Q: What does r2SCAN+rVV10 give for Ba2InSe4 in P2_1/m?
A: The 5p-projected electron count per Ba site in the occupied bands is 6.0, the EF-referenced center of mass of the occupied Ba 5p partial DOS is -12.98 eV, the 5s-projected electron count per In site in the occupied bands is 1.0, the EF-referenced center of mass of the occupied In 5s partial DOS is -6.73 eV, the 5p-projected electron count per In site in the occupied bands is 1.8 and the 4p-projected electron count per Se site in the occupied bands is 4.9.

Task: estimate the r2SCAN result for SrPbMo2O8 in I-4m2.
Answer: 2p-projected electron count per O site in the occupied bands 4.8 and normalized first moment of the occupied O 2p projected density of states about the VBM -2.02 eV